DFT results

| Crystal | Symmetry | System | Theory | Remark | Result |
|---|---|---|---|---|---|
| Al$_6$As$_5$Ga$_2$Sb$_3$ | Cm | $\mathrm{Va_{Sb}}^{0}$ center (site 1 of 3), periodic cell with 48 atoms | TM | doubtful | total magnetic moment per cell 1 μ_B |
| AuBa$_2$O$_6$Sc | Fm-3m | $\mathrm{N_{O}}$ center, 1 out of 24 | DFT-PBEsol | - | total magnetic moment per cell 1 μ_B; max. atomic spin moment m$_s$ 0.622 μ_B |
| ordered Hf$_{0.5}$Ti$_{0.5}$Br$_3$ | P-31m | $\mathrm{Se_{Br}}$ center, Se doping level: 5.56% | HSE06+D3(BJ) | - | total magnetic moment per cell 3 μ_B; max. atomic spin moment m$_s$ 1.517 μ_B |
| scheelite-type strontium molybdate | - | $\mathrm{Ta_{Mo}}$ center, 1 out of 4 | DFT-r2SCAN | - | total magnetic moment per cell 1 μ_B |
| P$_2$S$_7$ | P-1 | $\mathrm{Va_{P}}^{0}$ center (site 1 of 2), periodic cell with 36 atoms | PBEsol+SOC | - | total magnetic moment per cell 1.006 μ_B; max. atomic spin moment m$_s$ 0.294 μ_B; maximum absolute m$_{orb}$ over all atomic sites 0.005 μ_B |
| AlCu$_2$InS$_2$Se$_2$ | C2 | $\mathrm{Va_{Al}}^{0}$ center, periodic cell with 32 atoms | r2SCAN+D3(BJ) | doubtful: the moment doesn't fit the electron count, so bands are partly filled on this k-mesh | total magnetic moment per cell 0.675 μ_B; max. atomic spin moment m$_s$ 0.057 μ_B |
| SiC2N4 | Pn-3m | Li substituting for C, 1 in 16 | DFT (LDA) | - | total magnetic moment per cell 3 μ_B; max. atomic spin moment m$_s$ 1.278 μ_B |
| orthorhombic perovskite yttrium scandate | - | $\mathrm{Cr_{Sc}}$ center, 1 out of 8 | r2SCAN+rVV10 | - | total magnetic moment per cell 3 μ_B; max. atomic spin moment m$_s$ 2.553 μ_B |